Calculated properties

formula  system  theory  remark  Δ_rE for separately adsorbed species [eV]
reaction Rh(EtCp)(cod)* → Rh(cod)* + (EtCp)* on Rh(100)  cod: 1,5-cyclooctadiene  RPBE//rev-vdW-DF2  this method puts whole depositions too far uphill; an adsorbed state has a lower form, perhaps behind a barrier  -2.15